transition-state theory on r²SCAN+rVV10 gives the reaction Ru(tmm)(CO)3 → Ru(tmm)(CO)2* + CO* (Ru(tmm)(CO)3 = tricarbonyl(trimethylenemethane)ruthenium) at a full inhibitor layer of butanoic acid (bound by nPrCOOH → C4H7O2* + ½ H2; 5.6 per nm²) on clean (100)-oriented TiN surface (A = 1.78 nm², P = 10 Pa) (remark: not checked against measurements; from a constrained structure, not a true saddle; with estimated vibrations) a log10 of the reaction probability per surface collision at 250 °C of -47.4.
transition-state theory on optB88-vdW//r²SCAN+rVV10 gives the reaction N-H* + Hf(NMe2)4 → N-Hf(NMe2)3* + HNMe2 (Hf(NMe2)4 = tetrakis(dimethylamido)hafnium) at a full inhibitor layer of phenol (bound by phenol → C6H5O* + H*; 1.7 per nm²) on amorphous Si3N4 with surface densities of 4.3 NH2 and 4.3 NH per nm² (A = 1.16 nm², P = 10 Pa) (remark: not checked against measurements; its edge-sharing tetrahedra may be unusually reactive; one patch of a glass that a learned potential made; the slab has a lower form; with estimated vibrations) a log₁₀ of the net reaction rate per surface site (s⁻¹) at 150 °C, side reactions ignored of 0.3, a log₁₀ of the net reaction rate per surface site (s⁻¹) at 250 °C, side reactions ignored of -0.1 and a log₁₀ of the net reaction rate per surface site (s⁻¹) at 350 °C, side reactions ignored of -0.9.
r²SCAN+rVV10 gives the reaction [C2H3O2]* + Ru(acac)2(CO)2 → [C2H3O2]Ru(acac)2(CO)* + CO (Ru(acac)2(CO)2 = bis(acetylacetonato)dicarbonylruthenium) at a full inhibitor layer of acetic acid (bound by AcOH + OH* → C2H3O2* + H2O; 0.7 per nm²) on methyl-terminated amorphous SiO2 with residual OH (2.8 Si-CH3 and 1.4 OH per nm²), a model of SiOCH (1.45 nm² supercell) (remark: one patch of a glass that a learned potential made; the slab may have a lower form) a reacting Ru–O bond distance at the saddle point of 2.13 Å and a reacting Ru–C bond distance at the saddle point of 2.56 Å.
rev-vdW-DF2//r²SCAN+rVV10 gives the reaction C3H4F3S* → C3H3F3 + S* + H* at a full inhibitor layer of CF3C2H4SH (bound by CF3C2H4SH + OH* → C3H4SF3* + H2O; 3.3 per nm²) on amorphous HfO2 surface with an OH density of 6.7 nm⁻² (1.19 nm² supercell) (remark: r2SCAN+rVV10 missed its lab check on layers' densities and losses; one patch of a glass that a learned potential made) an energy barrier to reaction of 1.86 eV, a reaction energy with products adsorbed of 1.36 eV, a reaction energy after desorption of the gaseous product of 1.90 eV and a product desorption energy of 0.54 eV.
transition-state theory on rev-vdW-DF2//r²SCAN+rVV10 gives the reaction O-H* + SiHCl3 → O-SiHCl2* + HCl on amorphous Al2O3 surface with an OH density of 7.2 nm⁻² (A = 1.11 nm², P = 10 Pa) (remark: this method missed its lab check on sticking probabilities; a lower path may exist; an adduct forms first, over the path's highest saddle; one patch of a glass that a learned potential made; other bonds change too; the slab has a lower form) a log10 of the reaction probability per surface collision at 250 °C of -2.4.
optB88-vdW//r²SCAN+rVV10 predicts that the reaction HfCl4 → HfCl3* + Cl* at a full inhibitor layer of benzoic acid (bound by PhCOOH → C7H5O2* + ½ H2; 2.0 per nm²), less one molecule per cell, on bare W(110) (1.48 nm² cell) (remark: not checked against measurements) has a transition-state energy relative to the separated reactants of -2.75 eV, an ETS − EIS, with the adsorbed state as initial state (IS) of 0.42 eV, an ETS(inhibited) − ETS(uninhibited), each at its best site of -0.31 eV and a reaction energy before product desorption, relative to the separated reactants of -2.77 eV.
transition-state theory on rev-vdW-DF2//r²SCAN+rVV10 predicts that the reaction Ru(EtCp)2 → C14H17Ru* + H* (by C-H scission; Ru(EtCp)2 = bis(ethylcyclopentadienyl)ruthenium) at a full inhibitor layer of p-toluidine (bound by toluidine → C7H8N* + ½ H2; 4.0 per nm²), less one molecule per cell, on clean Cu(111) (A = 1.48 nm², P = 10 Pa) (remark: not checked against measurements; an unconfirmed saddle; the inhibitors move aside, over an unknown barrier; with estimated vibrations) has an Arrhenius parameter Ea for the rate constant from the adsorbed state at 250 °C of 1.02 eV, a common logarithm of the forward reaction rate coefficient (per second, from the adsorbed state) at 250 °C of 4.1, a log10(k_rev/s⁻¹) at 250 °C of 7.9 and a log10 of the reaction probability per surface collision at 250 °C of -8.3.
rev-vdW-DF2//r²SCAN+rVV10 predicts that the reaction HfCl4 → HfCl4* (between the inhibitors) at a full inhibitor layer of (dimethylamino)dimethyl(octyl)silane (bound by SiMe2(nOct)(NMe2) → SiC12H28N* + ½ H2; 1.9 per nm²) on clean Ru(0001) (1.57 nm² supercell) (remark: not checked against measurements; the inhibitors move aside, over an unknown barrier; the top may be a constrained point on the way into the layer) has a transition-state energy relative to the separated reactants of -0.50 eV and an ETS − EIS, with the adsorbed state as initial state (IS) of 0.00 eV.
transition-state theory on r²SCAN+rVV10 predicts that the reaction C6H5S* + H2 → PhSH + H* at a full inhibitor layer of benzenethiol (bound by PhSH → C6H5S* + ½ H2; 2.0 per nm²) on clean Mo(110) (A = 1.54 nm², P = 10 Pa) (remark: this method missed its lab check on layers' densities and losses; includes a rearrangement of the surface; the products lie above the transition state; the saddle covers only an earlier part of the step; the saddle may be that of another motion) has a log10 of the frequency factor for reaction of the adsorbed molecule in s⁻¹ at 250 °C of 13.6.
ωB97M-V//r²SCAN+rVV10 gives tetrakis(dimethylamido)hafnium adsorbed on a full inhibitor layer of butanethiol (bound by BuSH + OH* → C4H9S* + H2O; 5.8 per nm²) on hydroxylated h-La2O3(0001) with 10.0 OH nm⁻² (1.20 nm² supercell) (remark: not checked against measurements; the slab has a lower form; the surface has many forms, and lower ones may exist) an adsorption energy for molecular (undissociated) adsorption, negative if favourable of -0.70 eV.
transition-state theory on r²SCAN+rVV10 gives the reaction MoH(MeCp)(CO)(NO)* + H2 → MoH2(CO)(NO)* + MeCpH on Si(100)-(2×1), with one H on each dimer atom, carrying the product of Mo(MeCp)(CO)2(NO) → Mo(MeCp)(CO)(NO)* + CO (A = 1.18 nm², P = 10 Pa) (remark: not checked against measurements; a lower path may exist; other bonds change too; the product can fall back, so it assumes a further step that takes 1 s) a log₁₀ of the net reaction rate per surface site (s⁻¹) at 150 °C, side reactions ignored of -27.7, a log₁₀ of the net reaction rate per surface site (s⁻¹) at 250 °C, side reactions ignored of -23.0, a log₁₀ of the net reaction rate per surface site (s⁻¹) at 350 °C, side reactions ignored of -18.2 and a log₁₀ of the net reaction rate per surface site (s⁻¹) at 450 °C, side reactions ignored of -14.7.
optB88-vdW//r²SCAN+rVV10 gives the reaction Mo(MeCp)(CO)2(NO) → Mo(CO)2(NO)* + MeCp* (Mo(MeCp)(CO)2(NO) = dicarbonyl(methylcyclopentadienyl)(nitrosyl)molybdenum) on amorphous MoO3 with 4.1 OH per nm² (a model of molybdenum's native oxide) (1.46 nm² cell) (remark: not checked against measurements; a structure isn't fully relaxed; one patch of a glass that a learned potential made; other bonds change too) a reaction energy before product desorption, relative to the separated reactants of -0.95 eV.